DFT results

Crystal, Space group, System, Theory, Remark, Theoretical band gap [eV]
tetragonal Sr2CoTcO6, I4/m, "(100)-oriented surface, 10.9 Å slab", N12, not the ground state, 0.00